{"formula": "clean Si(001)-(2×1) surface with rebonded SB step edges", "case": "reaction Si3H8(g) → SiH(SiH3)2* + H* (dissociative adsorption) at two neighbouring rebonded atoms at a step's foot (bare Si and bare Si), A = 4.73 nm² per surface cell", "xc": "rev-vdW-DF2//r²SCAN+rVV10", "remark": "r2SCAN+rVV10 missed its lab check on barriers; other bonds change too; the steps were kept buckled, though a level form with spins is lower in some methods", "transition-state energy relative to the adsorbed state [eV]": 0.17, "transition state energy with respect to the isolated reactants [eV]": -0.69, "overall activation energy, largest rise from any state to a later one [eV]": 0.17}
{"formula": "(101) surface of α-cristobalite SiO2 with 4.9 Q³ silanols per nm²", "case": "reaction O-SiHMe2* + H → O-SiHMe(CH2)* + H2 (hydrogen abstraction by a radical; following O-H* + SiH2Me2 → O-SiHMe2* + H2; the grafted Si is bonded to one O of the surface), in-plane supercell area of 1.63 nm²", "xc": "HSE06-D3(BJ)//r²SCAN+rVV10", "remark": "not checked against measurements", "transition-state energy above the adsorbed reactants [eV]": 0.41, "ETS relative to the separated reactants [eV]": 0.37, "backward activation energy from the adsorbed product complex [eV]": 0.37, "overall barrier for reaction and desorption, taken as the largest uphill energy difference from any earlier to any later state [eV]": 0.41}